We ran LDA on Ca5P8 (calcium phosphide) in C2/m, monoclinic (-1% (001) biaxial strain) and found that its harmonic mean of the directional hole effective masses is 0.532 m₀.
When Si2H7NS in Cc, monoclinic (+1.5% (001) biaxial strain) is calculated with TASK (remark: doubtful), the harmonic mean of the directional hole effective masses is 2.026 m₀.
When CaBeSbH in P3m1 is calculated with r2SCAN+SOC, the harmonic mean of the directional hole effective masses is 0.278 m₀.
We ran r²SCAN on SnCd4S3Se2 in R3m, rhombohedral and found that its harmonic mean of the directional hole effective masses is 0.444 m₀.